SiCl₃I(ads) → SiCl₂I(ads) + Cl(ads) on Si-terminated Mo₅Si₃(110) / RPBE//rev-vdW-DF2 (remark: DFT didn't follow the whole path; the reactant is unbound in this method, so this means little) / reaction barrier measured from the adsorbed reactant 0.28 eV